First-principles data

1. Fe$_2$Ni$_4$H in Cmmm: DFT (r2SCAN) net magnetization 1.2 μB per atom
2. Au2Hf2O5 in P21/c: DFT (r2SCAN) formation energy per atom -2.5 eV atom⁻¹